Computed values

Calculations on a free-standing (110) film of 5 cation layers cut from polar orthorhombic (Pmn21) HfO2 (indexed on a 3.4 × 5.1 × 3.8 Å cell, at -1.5% biaxial strain, bare) with r²SCAN+rVV10 (remark: not checked against measurements) yield a surface energy (mean of both faces, relative to the equally strained crystal) of 1.56 J/m2, an energy relative to the bulk monoclinic (P21/c) phase without strain of 568.0 meV per cation, an energy of the equally strained crystal that it was cut from relative to the bulk monoclinic (P21/c) phase without strain of 126.8 meV per cation and a magnitude of the difference between its faces' vacuum levels of 0.00 eV.
Calculations on a free-standing ZrO2 slab (parent phase: tetragonal P42/nmc, orientation: (101), cation layers: 5) (indexed on a 3.6 × 3.6 × 5.2 Å cell, with 4 × (O added as a peroxide) on each face per 45 Å² cell) with one-shot HSE06 on r²SCAN+rVV10 orbitals and geometries (remark: not checked against measurements) yield a surface energy (mean of both faces, relative to the crystal and free O2 at 0 K) of 2.10 J/m2, an energy relative to the bulk monoclinic (P21/c) phase and free O2 at 0 K of 692.8 meV per cation, an energy of the crystal that it was cut from relative to the bulk monoclinic (P21/c) phase of 96.6 meV per cation, an energy change from the bare film (per O added as a peroxide, taking up O2, negative if favorable) of 0.667 eV and a change in ionisation energy from the bare film (from the bulk band edge, mean of both faces) of 0.38 eV.
With r²SCAN on r²SCAN+rVV10 geometries, we obtain for a slab model of the antipolar orthorhombic Pbca Hf0.5Zr0.5O2 (011) surface (free-standing, 8 cation layers) (indexed on a 10.0 × 5.2 × 5.1 Å cell, Hf and Zr in alternate planes, bare) (remark: not checked against measurements) a surface energy (mean of both faces) of 1.81 J/m2, an energy relative to the bulk monoclinic (P21/c) phase of 556.5 meV per cation, an energy of the crystal that it was cut from relative to the bulk monoclinic (P21/c) phase of 40.9 meV per cation and a magnitude of the difference between its faces' vacuum levels of 0.05 eV.